Simulation summary

When Tl$_{2}$SrMnF$_{6}$ (space group #59) is calculated with r2SCAN+U, the field gradient Vzz (Tl) is -3.70 ×10²¹ V/m², the field gradient's asymmetry (Tl) is 0.57, the field gradient Vzz (Sr) is -5.88 ×10²¹ V/m², the field gradient's asymmetry (Sr) is 0.66, the quadrupole coupling size (Sr) is 43.4 MHz and the highest NQR line (Sr) is 6.96 MHz.
When L12 Mn$_{3}$Ir (space group #221) is calculated with r²SCAN, the field gradient Vzz (Mn) is 3.32 ×10²¹ V/m², the field gradient's asymmetry (Mn) is 0.04, the quadrupole coupling size (Mn) is 26.5 MHz and the highest NQR line (Mn) is 7.94 MHz.
When BaSrZr$_{2}$O$_{6}$ (space group #123) is calculated with r²SCAN, the field gradient Vzz (Ba) is 0.45 ×10²¹ V/m², the field gradient's asymmetry (Ba) is 0.00, the quadrupole coupling size (Ba) is 2.58 MHz, the highest NQR line (Ba) is 1.29 MHz, the field gradient Vzz (Sr) is -0.189 ×10²¹ V/m² and the field gradient's asymmetry (Sr) is 0.00.
We ran r2SCAN+rVV10 on Lu2GeI2 (space group R-3m) and found that its field gradient Vzz (Lu) is 1.33 ×10²¹ V/m², its field gradient's asymmetry (Lu) is 0.00, its quadrupole coupling size (Lu) is 112 MHz, its highest NQR line (Lu) is 24.1 MHz, its field gradient Vzz (Ge) is 0.183 ×10²¹ V/m² and its field gradient's asymmetry (Ge) is 0.00.
We ran r2SCAN+rVV10 on K3I2Br (space group P-3m1) and found that its field gradient Vzz (I) is 2.12 ×10²¹ V/m², its field gradient's asymmetry (I) is 0.00, its quadrupole coupling size (I) is 35.3 MHz, its highest NQR line (I) is 10.6 MHz, its field gradient Vzz (Br) is -2.29 ×10²¹ V/m² and its field gradient's asymmetry (Br) is 0.00.
We ran r²SCAN on Ba$_{2}$CuO$_{2}$Cl (space group #166) and found that its field gradient Vzz (Cl) is 0.22 ×10²¹ V/m², its field gradient's asymmetry (Cl) is 0.00, its quadrupole coupling size (Cl) is 0.437 MHz and its highest NQR line (Cl) is 0.218 MHz.
We ran r²SCAN on Fe$_{6}$Pd$_{12}$Au (space group #148) and found that its field gradient Vzz (Fe) is -1.73 ×10²¹ V/m² and its field gradient's asymmetry (Fe) is 0.64.
We ran r²SCAN on YPt$_{9}$Sn$_{2}$ (space group #123) and found that its field gradient Vzz (Y) is 0.67 ×10²¹ V/m², its field gradient's asymmetry (Y) is 0.00, its field gradient Vzz (Sn) is -0.48 ×10²¹ V/m² and its field gradient's asymmetry (Sn) is 0.00.